{"formula": "As1 Ga1", "xc": "r2SCAN meta-GGA", "distance from Ga to As (the 4 nearest As) [Å]": 2.46, "stretching force constant between Ga and As (the 4 nearest As) [eV/Å²]": 5.9}